First-principles data

## Ar at the Σ11 symmetric tilt grain boundary of bcc Mo with boundary plane (332) and tilt axis [1-10], 1 solute atom per 0.93 nm²
DFT (r2SCAN) results
remark: not checked against measurements
segregation energy to the free surface, referenced to a substitutional solute in bulk Mo, most favourable site on either fracture surface (negative favours segregation): -8.41 eV